According to DFT (r2SCAN), epsilon-TiH2 (space group I4/mmm) has a ΔE_f of -0.54 eV per atom. Experimentally, it has a formation enthalpy of -144.3 kJ/mol (298.15 K).
According to DFT (LDA), Sr3CaZn2N4 (space group Amm2) has a mean atomic volume of 17.3 Å³ per atom.